DFT results

Calculations on MoO2Cl2 adsorbed on a full inhibitor layer of chlorotrimethylsilane (bound by SiMe3Cl + H* → SiC3H9* + HCl; 2.7 per nm²) on amorphous Al2O3 with 7.2 OH per nm² (1.11 nm² cell) with r²SCAN+rVV10 (remark: not checked against measurements; one patch of a glass that a learned potential made; the slab has a lower form) yield a molecular adsorption energy (negative if bound) of -0.63 eV.